Simulation summary

1. Cd4 S3 Se1 [P3m1]: PBE calculated smallest direct gap 0.695 eV
2. B8 Fe1 Mn1 [P2/m]: PET-OMat-S (machine-learned potential) lowest zone-centre optic mode frequency (negative when imaginary) 265.0 cm^-1
3. MgSiS3, sheet: PBE (remark: doubtful: it includes the strain energy of another functional's geometry) ΔHf -0.6 eV per atom
4. Co1 Ni1 Si4 [C2/m], applied [010]–[001] shear of +6.75%: LDA electronic DOS in a window of about ±0.4 eV centered on the Fermi energy 0.192 states/eV per atom